First-principles data

r²SCAN+rVV10 run on (110)-oriented YSc2Cu surface (space group Cmcm, orthorhombic), slab thickness = 4.2 Å finished: work function φ = 3.1 eV
mBEEF run on OsTlOCl4 (space group C2/m, monoclinic), nanosheet, 1L nanosheet (remark: doubtful) finished: work function φ = 6.9 eV
PBEsol run on (10-10)-oriented PbSe surface (space group P63/mmc, hexagonal), slab thickness = 3.6 Å finished: work function φ = 4.4 eV
r²SCAN+SOC run on (0001)-oriented La2Pd6B surface (space group R-3m, rhombohedral), slab thickness = 20.5 Å finished: work function φ = 3.8 eV
PBEsol run on La3Pd (space group Pnma), (100) surface, 10.8 Å film finished: work function φ = 3.0 eV
r²SCAN+rVV10 run on (100)-oriented Rh3Sn4 surface (space group C2/m, monoclinic), slab thickness = 12.5 Å finished: work function φ = 4.4 eV
HSE06 run on LaYCu2Si2, (11-20) surface slab, ~8 Å thick, indexed on the ordered crystal's axes, outermost Cu replaced by Ag finished: work function φ = 3.5 eV
r2SCAN run on (0001)-oriented Nb3W surface (space group R-3m, rhombohedral), slab thickness = 5.6 Å finished: work function φ = 3.6 eV
HSE06 run on (100)-oriented TaNb3Mo surface (space group P-1, triclinic), slab thickness = 10.3 Å finished: work function φ = 3.8 eV
rev-vdW-DF2 run on Ni3GaTe2, tin-for-gallium substitution (SnGa) in a sheet, 25% Sn doping finished: work function φ = 4.4 eV
MS-PBEl run on NbTi2Te6 (space group C2/m, monoclinic), nanosheet, 1L nanosheet finished: work function φ = 4.6 eV
r2SCAN run on (11-20)-oriented Ag6Cu surface (space group R-3m, rhombohedral), slab thickness = 7.1 Å finished: work function φ = 4.1 eV